First-principles data

amorphous form of InGaZnO4, O atom (bonded to 1 In, 2 Ga and 1 Zn; to 2 Ga and 1 Zn without the defect; 3.39 Å from the defect) at interstitial H (charge +1; as a hydroxyl; nearest metals Ga at 2.3 Å, Ga at 2.4 Å, Zn at 2.6 Å, Zn at 2.6 Å and Ga at 2.9 Å) by r²SCAN (remark: not checked against measurements; a learned potential made the glass; without the cell's charged background, about 0.2 eV higher per unit of positive charge; with the core hole its sign may differ) → initial-state oxygen 1s core-electron binding energy minus its mean value in the film without defects 0.71 eV, initial-state ΔBE(O 1s) vs. the same atom without the defect 0.12 eV